First-principles data

Formula  Case  Functional  Remark  ²H C_Q [MHz]  Quadrupolar asymmetry
amorphous InGaZnO_x (In/Ga/Zn molar ratio 4/2/3)  H atom (of a hydroxyl; nearest O at 0.972 and 2.64 Å; its O has In at 2.20 Å (which has 5 O), In at 2.25 Å (5 O)) at an O vacancy holding two H (charge +2; as one H on metal and a hydroxyl; the missing O was bonded to 4 In; nearest metals In at 2.1 Å, In at 2.3 Å, In at 2.6 Å, In at 2.6 Å and In at 3.3 Å)  HSE06 on r2SCAN geometries  such values missed their lab check, which had only other elements; a learned potential made the glass  0.287  0.04
glassy InGaZnO₄  H atom (neighbours Zn at 1.57 Å (which has 3 O), In at 2.25 Å (6 O); nearest O at 2.48 and 2.67 Å) at an O vacancy holding one H (charge +1; as H on metal; the missing O was bonded to 1 In, 1 Ga and 2 Zn; nearest metals Ga at 2.0 Å, Zn at 2.2 Å, Zn at 2.4 Å, In at 3.0 Å and Ga at 3.1 Å)  HSE06 on r2SCAN geometries  such values missed their lab check, which had only other elements; a learned potential made the glass  0.072  0.10